Computed values

HSE predicts that amorphous InGaZnO$_4$ with an O vacancy (mean of the samples) (remark: a learned potential made the glass; not checked against measurements; the RPA puts such levels lower in energy) has an energy of the conduction band minimum relative to the (+2/0) transition level, between each charge state's most favourable site of -0.20 eV.